Calculated properties

| compound | space group | functional | remark | result |
|---|---|---|---|---|
| LiTl2RhCl6 | P-3m1 | r2SCAN+rVV10 | - | hole mass (in the ab plane) 1.9 m_e; hole mass (along c) 4.3 m_e |
| K5CuP2 | R-3m | r2SCAN+rVV10 | - | formation energy -0.40 eV per atom |
| Y2Sc6Zr | P6/mmm | DFT-r2SCAN | - | net magnetic moment 0.00 μB per atom |
| Cu3Mn4S8 | Cm | DFT-r2SCAN | - | shear modulus 29.3 GPa; Young's modulus 76.9 GPa; Poisson ratio 0.31; density 4.17 g/cm³; hydrostatic bulk modulus 66.1 GPa; universal anisotropy index 0.58 |
| C4H16Cl4CuN6 | C2/c | r2SCAN+rVV10 | - | electrons per atom (filled shells, H 1s) 0.5; band centre from the valence band top (filled shells, H 1s) -6.43 eV; electrons per atom (filled shells, Cl 3p) 5.6; band centre from the valence band top (filled shells, Cl 3p) -1.74 eV |
| C9H6IN | P2_1/c | r2SCAN+rVV10 | - | electrons per atom (filled shells, C 2p) 2.8; band centre from the valence band top (filled shells, C 2p) -5.04 eV; electrons per atom (filled shells, H 1s) 0.7; band centre from the valence band top (filled shells, H 1s) -6.07 eV; electrons per atom (filled shells, N 2p) 3.6; band centre from the valence band top (filled shells, N 2p) -3.80 eV |
| Sc2SeO6 | P321 | DFT-r2SCAN | - | gap slope with pressure 17.8 meV/GPa; calculated gap slope with log volume -3.11 eV; calculated least direct gap slope with log volume -3.61 eV; hydrostatic bulk modulus 175 GPa |
| Zr2CdIn | Cmmm | DFT-r2SCAN | - | colour CIELAB (L*) 73; colour CIELAB (a*) 0.00; colour CIELAB (b*) 1; colour CIELAB (C*) 1 |
| Na2AuInI6 | R3 | r2SCAN+rVV10 | - | nearest neighbours (Au–I) 2.69 Å; nearest neighbours (In–I) 2.86 Å; nearest neighbours (Na–I) 3.08 Å |
| WMo | Fd-3m | DFT-r2SCAN | metallic, and in good metals electrons carry most of the heat | electronic thermal conductivity by Wiedemann Franz at 300 K 120 W/(m K); bulk over shear modulus 2.09; longitudinal sound speed 5.75 km/s; transverse sound speed 3.11 km/s; mean sound speed 3.47 km/s; Debye temperature 411 K; minimum lattice thermal conductivity 1.1 W/(m K) |
| LaTa2Co9 | R-3m | DFT-r2SCAN | - | states at the Fermi level 0.94 per eV per atom |
| Y2ZrRu | Imm2 | DFT-r2SCAN | - | nearest neighbours (Zr–Ru) 2.59 Å; nearest neighbours (Y–Ru) 2.89 Å |